4H-SiC, Mg–Ti defect pair (Mg_Si–Ti_Si), on the quasi-cubic site of Si and the quasi-cubic site of Si, net spin 2 μB at charge 0 and 1 μB at charge -1 by HISS (remark: the spin is unsure; such values missed their lab check) => photon energy of vertical emission on electron capture at charge 0, if radiative 2.36 eV, vertical photoionisation energy for electron release from charge state -1 3.23 eV, vertical optical emission energy, defect to valence band, charge -1 before capture 0.45 eV, E_opt (vertical), hole photoionization to the valence band from charge 0 1.32 eV
amorphous indium gallium oxide with an atomic In:Ga ratio of 1:5, H atom (neighbours Ga at 1.74 Å (which has 4 O), Ga at 1.77 Å (4 O); nearest O at 2.41 and 2.42 Å) at an O vacancy with two H 4.2 and 7.2 Å away (charge +2; as one H on metal and a hydroxyl; the missing O was bonded to 3 Ga; the metals nearest to the vacant site are Ga at 1.9 Å, Ga at 2.2 Å, Ga at 2.3 Å, Ga at 3.0 Å and Ga at 3.0 Å) by HSE06 on r2SCAN geometries (remark: such values missed their lab check, which had only other elements; a learned potential made the glass) => nuclear quadrupole coupling constant C_Q of ²H -0.041 MHz, asymmetry parameter η of the electric field gradient tensor 0.87
amorphous In-Ga-Zn oxide (In:Ga:Zn = 1:1:2), O atom (bonded to 2 In and 2 Zn; 2.81 Å from the defect) at an O vacancy with one H 2.4 Å away (charge -1; as H on metal; the missing O was bonded to 1 In, 1 Ga and 2 Zn; the metals nearest to the vacant site are Zn at 1.5 Å, Zn at 1.6 Å, In at 2.0 Å, Ga at 3.0 Å and Ga at 3.6 Å) by HSE06 on r2SCAN geometries (remark: such values missed their lab check; a learned potential made the glass; it may ionize in a larger cell; metals trap two of the electrons, and in HSE06 such forms are almost never as stable as charge +1; includes a lasting rearrangement of the glass) => C_Q(¹⁷O) 2.53 MHz
gas-phase dissociative electron attachment e⁻ + MgCp(iPr) → Mg(iPr) + Cp⁻ by PBE0-D3(BJ)//ωB97X-D3(BJ) (remark: not checked against measurements) => thermodynamic threshold (T = 0 K) 1.68 eV
reaction Ru(EtCp)2* → Ru(EtCp)* + (EtCp)* on Al/Ru-terminated RuAl(110) by rev-vdW-DF2 (remark: this method puts whole depositions too far uphill) => ΔE of reaction with adsorbates at infinite separation -1.84 eV
tetragonal SrTiO3 (I4/mcm), Pd on Ti's site, net spin 1 μB at charge -1 and 2 μB at charge -2 by r2SCAN + one-dimensional multiphonon theory with HSE06 coupling (remark: depends on the cell's size; may include a distortion of the host itself; such values missed their lab check badly, and real capture can be far faster) => electron capture cross-section σn at 300 K via direct multiphonon emission, defect charge q = -1 before capture 4.8e-17 cm²
ZrO2/SiO2 on Si(001), interstitial O (charge -2; 3.2 Å into the amorphous ZrO2 from the SiO2/ZrO2 interface nearest the channel's lower face; nearest its centre are O at 0.0 Å, Zr at 2.0 Å and Zr at 2.2 Å) in a stack by PBEsol on HSE06 geometries (remark: atoms' shifts narrowly missed their lab check; one small model of the interface; includes a wider rearrangement of the stack) => initial-state O 1s XPS shift produced by the defect at a single atomic site 2.7 Å from its center 0.13 eV, initial-state O 1s XPS shift produced by the defect at a single atomic site 3.0 Å from its center 0.02 eV, initial-state Zr 3d XPS shift produced by the defect at a single atomic site 3.0 Å from its center -0.05 eV, defect-induced O 1s BE shift without final-state effects (one atom 3.1 Å from the defect center, lower signed value of the 2 site types there) 0.10 eV, initial-state O 1s core-electron binding energy shift (ΔCEBE) induced by the defect on one atom lying 3.1 Å from its centre, the higher in value of 2 classes at that radius 0.16 eV, initial-state O 1s XPS shift produced by the defect at a single atomic site 3.2 Å from its center -0.07 eV
CH3OH* → CH2OH* + H* on Ir(111) precovered with 2.9 PF3/nm², 1.03 nm² cell by optB88-vdW//rev-vdW-DF2 (remark: not checked against measurements) => ΔE of reaction with adsorbates at infinite separation -0.14 eV
monoclinic ZrO2 (P21/c), Ga on Zr's site next to a vacancy of O, charge 0, spin 1/2, on the O site with 3 Zr at a mean 2.09 Å, about C1 symmetry, nucleus: Zr with 6 O at 2.04 to 2.26 Å, with the most spin by r2SCAN on HSE06 geometries (remark: not checked against measurements; this charge is never the stable one) => quadrupole interaction constant eQV_zz/h for zirconium-91 -56.5 MHz
vacancy of oxygen at the 180-degree domain wall on (010) in polar orthorhombic (Pca21) HfO2, with the tetragonal pattern kept and the polar layers in register, at -2% biaxial strain across the polar axis, charge 0, defect at (0.25, 0.75, 0.25) of the non-polar parent's cell, 3-fold O site, one defect per 52 Å² of wall, wall moving with oxygen staying in its cation tetrahedron by HSE06 on r2SCAN+rVV10 geometries (remark: not checked against measurements) => domain-wall step barrier through the defect, easier direction 0.050 eV, ΔE‡ of the domain-wall step through the defect, harder direction 0.052 eV, overall energy barrier for the domain wall to pass the defect, easier direction 0.208 eV, overall DW propagation barrier across the defect site (harder direction) 0.209 eV, domain-wall motion barrier without the defect, for the same wall area 0.136 eV
hydroxyl-terminated bixbyite In2O3(111) with 3.4 bridging OH groups per square nanometer, Zn atom (in HOZn; bonded to O, and to 2 O of the surface) of the adsorbed product of the step O-ZnEt* + H2O → O-Zn(OH)* + C2H6 (earlier: ZnEt2 binds at O-H and loses Et as C2H6), coverage 0.56 per nm² by r2SCAN on r2SCAN+rVV10 geometries (remark: the product may have lower forms) => ground-state q_Bader(Zn) 1.24 e, net Bader charge of the core-ionized zinc atom, core-hole charge included 1.83 e, number of electrons gained by the adsorbate on core-hole formation from Bader analysis, which overestimates the charge transfer 0.31
the gas-phase dissociative electron attachment e⁻ + TeMe(NiPr2) → Te(NiPr2)⁻ + CH3 by CCSD(T)//ωB97X-D3(BJ) (remark: not checked against measurements) => thermodynamic threshold (T = 0 K) 0.47 eV